Simulation summary

With r2SCAN, we obtain for phosphorus dissolved at low concentration in AlCo₂₈ (I4̄3m) a heat of solution of P of -0.64 eV, a heat of solution of P at saturation of 0.72 eV and a change of volume by one atom of P of -0.5 Å³.

Calculations on phosphorus dissolved at low concentration in C₂HfTi (R3̄m) with r2SCAN yield a heat of solution of P of -0.45 eV, a heat of solution of P at saturation of 1.19 eV and a change of volume by one atom of P of 10.2 Å³.

Calculations on a dilute P solute in Ir2Si (Pnma) with r2SCAN yield a heat of solution of P of -0.69 eV, a heat of solution of P at saturation of 0.76 eV and a change of volume by one atom of P of 0.3 Å³.

Calculations on phosphorus dissolved at low concentration in PtSi₂ (Pnnm) with r2SCAN yield a heat of solution of P of -0.24 eV, a heat of solution of P at saturation of 0.44 eV and a change of volume by one atom of P of -1.2 Å³.

With r2SCAN, we obtain for phosphorus dissolved at low concentration in MgN₆Zr₅ (C2/m) a heat of solution of P of 0.53 eV, a heat of solution of P at saturation of 2.52 eV and a change of volume by one atom of P of 12.7 Å³.

Calculations on phosphorus dissolved at low concentration in CoGe₄Mn (I4/m) with r2SCAN yield a heat of solution of P of -0.01 eV, a heat of solution of P at saturation of 1.19 eV and a change of volume by one atom of P of -2.8 Å³.

With r2SCAN, we obtain for phosphorus dissolved at low concentration in Ge₅Y₃ (Fdd2) a heat of solution of P of -0.61 eV, a heat of solution of P at saturation of 1.08 eV, a change of volume by one atom of P of -2.5 Å³ and an excess of the heat at saturation over that from the element of 1.69 eV.